Calculated properties

Within PET-OMAD-S (machine-learned potential), trigonal ScYAlN3 (P3m1) is found to have a K_0 of 196 GPa.

rock-salt PbTe (Fm-3m) was studied in DFT-PBEsol, where its K_0 equals 45 GPa. When it is measured, the bulk modulus is 41 GPa (rock-salt).

MgZnSe2 (P3m1) was studied in DFT (LDA), where its K_0 equals 60 GPa.

Within PET-OMAD-S (machine-learned potential), Ga3P2N (P3m1) is found to have a K_0 of 96 GPa.

trigonal SiC (P3m1) (-1.5% (0001) biaxial strain) was studied in DFT-PBEsol, where its K_0 equals 228 GPa. In the lab, unstrained SiC (phase not stated) shows a bulk modulus of 234 GPa.

Within PET-OMAD-S (machine-learned potential), trigonal WSi3C4 (P3m1) is found to have a K_0 of 221 GPa.

cubic NbRuSi (F-43m) was studied in DFT (LDA), where its K_0 equals 207 GPa.

Within DFT-PBEsol, SiGe (P-6m2) (+2.4% biaxial strain in the (0001) plane) is found to have a K_0 of 67 GPa.

cubic K4IF3 (Pm-3m) was studied in DFT-PBEsol, where its K_0 equals 19 GPa.

rhombohedral TiTaVC2 (R3m) was studied in PET-OMAD-S (machine-learned potential), where its K_0 equals 207 GPa.

cubic Hf4Ni4Sn3Ge (P-43m) was studied in DFT-PBEsol, where its K_0 equals 144 GPa.

cubic Cs3RbI4 (Pm-3m) was studied in PET-OMAD-S (machine-learned potential), where its K_0 equals 9 GPa.